{"formula": "polar orthorhombic HfO2", "sg": "Pca2_1", "case": "(Mg_Hf + Ti_Hf) complex", "xc": "hybrid DFT (HSE06)", "remark": "the host may rearrange around Mg_Hf–Ti_Hf(+1); a lower state of Mg_Hf–Ti_Hf(+1) may be missing; the host may rearrange around Mg_Hf(+1); the host may rearrange around Ti_Hf(+2)", "binding energy (positive if they attract) (Fermi level at the host's own trapped hole's level) [eV]": 0.60}